Simulation summary

scalar-relativistic Hartree-Fock gives a neutral O atom interacting with a neutral Rh atom in vacuum (lowest electronic state found, head-on collision, vs. center-of-mass energy) (remark: not checked against measurements) a minimum approach distance at an energy of 3000 eV of 0.291 angstrom.
HSE gives polar orthorhombic (Pca21) HfO2 with Tm on 12.5% of the cation sites and compensating vacancies on 3.12% of the O sites (stress-free, one quasi-random Hf28Tm4O62 cell) (remark: not checked against measurements) an ε_∞ (mean) of 4.30.